Calculated properties

compound, symmetry, theory, result
Br4I3Cl, "Imm2, no. 44", rVV10, shear modulus (Hill average) 6.35 GPa; Young's modulus (Hill average) 16.60 GPa; highest zone-centre vibration of the computed cell 198.7 cm⁻¹; energy of mixing from BrCl and BrI in the Cmcm structure -9.766 meV/atom; Poisson's ratio (Hill average) 0.307
Ti2GaSb3, P-4m2, PET-OMAD-S (machine-learned potential), shear modulus (Hill average) 65.09 GPa; Young's modulus (Hill average) 159.5 GPa; elastic constant C11 154.6 GPa; elastic constant C12 77.30 GPa; elastic constant C13 54.58 GPa; elastic constant C33 189.0 GPa